Calculated properties

cadmium silicon phosphide chalcopyrite, point defect Pd_Cd, substitution level 1/10 / r²SCAN+rVV10 / ΔE_sub: 0.65 eV
A15 Nb3Si in Pm-3n, Hf substituting for Nb, 1 in 24 / SG4 / ΔE_sub: 0.36 eV
Ge1 Nb2 Ni2 Si1 in P4mm, point defect Ta_Nb (next to 4 Ge, 4 Nb, 4 Ni and 1 Si), substitution level 1/8 / vdW-DF-cx (remark: doubtful: it includes the strain energy of another functional's geometry) / ΔE_sub: 0.25 eV
BeHfSi in P63/mmc, Ge substituting for Si, 1 in 24 / HSE06 / ΔE_sub: 0.31 eV
LuH3 in P-3c1, Ca substituting for Lu, 1 in 6 / PBEsol / ΔE_sub: 1.72 eV
Ag3 Mg3 Zn2 in P-1, point defect Pd_Ag (8-fold site), substitution level 1/12 / r2SCAN (remark: doubtful: it includes the strain energy of another functional's geometry) / ΔE_sub: -1.13 eV
LaAu5 in P6/mmm, Ba substituting for La, 1 in 6 / PBEsol / ΔE_sub: 0.18 eV
B1 Ga4 In1 P6 in P1, point defect Pb_Ga (site 1 of 4), substitution level 1/8 / MACE-MPA-0 (machine-learned potential) / ΔE_sub: 1.52 eV